[PBEsol] elemental tin(1 0 0) slab (space group Imma, orthorhombic), 14.4 Å thick film (remark: doubtful: it includes the strain energy of another functional's geometry): surface energy σ = 0.47 J/m2 [measured: Sn (I41/amd): mean surface energy = 0.673 J/m² (at melting point, in vacuum, zero creep)]
[PBEsol] ordered Hf0.5Zr0.5Se2(1 0 0) slab (space group I-4m2, tetragonal), 10.5 Å thick film: surface energy σ = 0.31 J/m2
[SevenNet-l3i5+D3(BJ) (machine-learned potential)] YSc2In3N6(1 0 0) slab (space group C2/m, monoclinic), 20.9 Å thick film: surface energy σ = 1.34 J/m2
[LDA] cadmium metagermanate(11-20) slab (space group R-3c, rhombohedral), 5.3 Å thick film: surface energy σ = 0.87 J/m2
[PBE] InGaAlAs3(11-20) slab (space group P3m1, trigonal), 8.2 Å thick film (remark: doubtful: it includes the strain energy of another functional's geometry): surface energy σ = 0.54 J/m2
[PBE] beta-Ge3N4 (space group P63/m), (0001) surface, 6.2 Å film (remark: doubtful: it includes the strain energy of another functional's geometry): surface energy σ = 1.90 J/m2
[PW91] indium monophosphide(1 1 0) slab, 8.3 Å thick film (remark: doubtful: it includes the strain energy of another functional's geometry): surface energy σ = 0.58 J/m2 [measured: surface energy = 0.86 J/m² (single crystal, (110) face, indentation bend fracture)]
[r²SCAN] NaAlSi (space group P4/nmm), (100) surface, 6.1 Å film (remark: doubtful: it includes the strain energy of another functional's geometry): surface energy σ = 0.77 J/m2
[PBE+D3] ordered ZnSe0.5Te0.5(11-20) slab (space group P3m1, trigonal), 8.4 Å thick film (remark: doubtful: it includes the strain energy of another functional's geometry): surface energy σ = 0.37 J/m2
[PBE] YAuGe(11-20) slab (space group P63mc, hexagonal), 8.9 Å thick film: surface energy σ = 1.23 J/m2
[MACE-MPA-0 (machine-learned potential)] YZnPO(11-20) slab (space group R-3m, rhombohedral), 5.8 Å thick film: surface energy σ = 0.95 J/m2
[LDA] Heusler MnNi2Sb (space group Fm-3m), (110) surface, 4.2 Å film (remark: doubtful: it includes the strain energy of another functional's geometry): surface energy σ = 1.43 J/m2
[PET-OMat-S (machine-learned potential)] InGaAlP3(11-20) slab (space group P3m1, trigonal), 7.9 Å thick film: surface energy σ = 0.67 J/m2
[PBEsol] YScAl2N4 (space group R-3m), (11-20) surface, 7.8 Å film: surface energy σ = 2.40 J/m2
[PBEsol] PtSeTe (space group Cm), (010) surface, 3.9 Å film: surface energy σ = 0.58 J/m2
[MACE-MPA-0 (machine-learned potential)] clinocervantite (antimony dioxide), (0 0 1) slab, 9.1 Å thick film: surface energy σ = 1.20 J/m2
[LDA] TiV4Si3(1 0 1) slab (space group I4/mcm, tetragonal), 4.2 Å thick film (remark: doubtful: it includes the strain energy of another functional's geometry): surface energy σ = 2.41 J/m2
[BLYP] molybdenum(IV) oxide(0 0 1) slab (space group Fd-3m, cubic), 6.1 Å thick film: surface energy σ = 0.26 J/m2
[PBE] ScVSi4(1 1 0) slab (space group F222, orthorhombic), 6.2 Å thick film (remark: doubtful: it includes the strain energy of another functional's geometry): surface energy σ = 1.81 J/m2
[LDA] D022 titanium trialuminide(1 0 0) slab, 5.8 Å thick film (remark: doubtful: it includes the strain energy of another functional's geometry): surface energy σ = 2.08 J/m2
[LDA] TiSi (space group Cmmm), (100) surface, 3.7 Å film (remark: doubtful: it includes the strain energy of another functional's geometry): surface energy σ = 2.03 J/m2
[EAM (force field)] TiTa2 (space group P-3m1), (0001) surface, 11.3 Å film: surface energy σ = 2.35 J/m2
[PBEsol] IrAl3(11-20) slab (space group R-3m, rhombohedral), 5.8 Å thick film: surface energy σ = 1.67 J/m2
[PBE] scandium monogermanide(0 0 1) slab (space group Cmcm, orthorhombic), 5.6 Å thick film (remark: doubtful: it includes the strain energy of another functional's geometry): surface energy σ = 1.22 J/m2